DFT results

The (10-10) surface of CaZnSn (space group P63/mmc) (ending in half a plane of Ca over ZnSn) was studied in r2SCAN, where its tensile surface stress averaged over directions equals -0.1 N/m. A vacant Ru site in RuP3 (space group P-1, no. 2) (lattice site 2i, frac. coords [0.27, 0.07, 0.63]) was studied in HSE06 (remark: further charges may be stable), where its transition level above valence band (+1/-1) equals 0.72 eV, its transition level below conduction band (+1/-1) equals 1.20 eV, its transition level above valence band (-1/-2) equals 1.47 eV and its transition level below conduction band (-1/-2) equals 0.46 eV.